Calculated properties

Q: What does HSE12s give for the (101) Nb4VGe3 surface (space group I4/mcm) (11.2-Å-thick slab) (remark: doubtful: it includes the strain energy of another functional's geometry)?
A: The γ_surf is 2.2 J/m^2.

Q: What does mBEEF give for the (001) LiInSi2O6 pyroxene surface (7.6-Å-thick slab) (remark: doubtful: it includes the strain energy of another functional's geometry)?
A: The γ_surf is 1.5 J/m^2.

Q: What does SevenNet-l3i5 (machine-learned potential) give for the (010) MgPdF4 surface (space group Cmmm) (10.0-Å-thick slab)?
A: The γ_surf is 0.2 J/m^2.

Q: What does SevenNet-0 (machine-learned potential) give for the (11-20) BaNiCu2 surface (space group R3m) (10.4-Å-thick slab)?
A: The γ_surf is 0.8 J/m^2.

Q: What does DFT (PBEsol) give for the (11-20) surface of NiAu2Sb6 (space group P-31m) (13.6 Å film)?
A: The γ_surf is 0.7 J/m^2.

Task: estimate the MACE-MPA-0 (machine-learned potential) result for the (010) La2YRhPd2Sn3 surface (space group Amm2) (6.5-Å-thick slab).
Answer: γ_surf 1.0 J/m^2

Q: What does HSEsol give for the (10-10) Cs2PtF6 surface (space group P-3m1) (10.7-Å-thick slab) (remark: doubtful: it includes the strain energy of another functional's geometry)?
A: The γ_surf is 0.2 J/m^2.

Q: What does DFT-LDA give for the (100) surface of Na2PdH4 (space group I4/mmm) (13.1 Å film) (remark: doubtful: it includes the strain energy of another functional's geometry)?
A: The γ_surf is 0.4 J/m^2.

Task: estimate the DFT (PBEsol) result for the (110) HfTi2AlN surface (space group Cmcm) (8.9-Å-thick slab).
Answer: γ_surf 2.5 J/m^2

Q: What does r2SCAN+SOC give for the (10-11) GaSb surface (space group R-3m) (11.1-Å-thick slab) (remark: doubtful: it includes the strain energy of another functional's geometry)?
A: The γ_surf is 1.0 J/m^2.

Task: estimate the HSE06 hybrid DFT result for the (110) YAl surface (space group Pm-3m) (10.1-Å-thick slab) (remark: doubtful: it includes the strain energy of another functional's geometry).
Answer: γ_surf 1.1 J/m^2

Q: What does AM05 give for the (110) HfZr2Zn3 surface (space group P4/mmm) (7.0-Å-thick slab) (remark: doubtful: it includes the strain energy of another functional's geometry)?
A: The γ_surf is 2.1 J/m^2.

Q: What does SevenNet-0 (machine-learned potential) give for the (001) NiHfAs2 surface (space group Pnma) (6.5-Å-thick slab)?
A: The γ_surf is 0.9 J/m^2.

Task: estimate the SCAN+rVV10 result for the (100) Ta4Cr surface (space group I4/m) (10.8-Å-thick slab) (remark: doubtful: it includes the strain energy of another functional's geometry).
Answer: γ_surf 3.2 J/m^2

Q: What does HSEsol give for the (100) Mg4Sn3 surface (space group Immm) (8.1-Å-thick slab) (remark: doubtful: it includes the strain energy of another functional's geometry)?
A: The γ_surf is 0.7 J/m^2.

Q: What does HSE06 hybrid DFT give for the (101) Hf5Fe4Pd surface (space group P4/mmm) (6.0-Å-thick slab) (remark: doubtful: it includes the strain energy of another functional's geometry)?
A: The γ_surf is 2.8 J/m^2.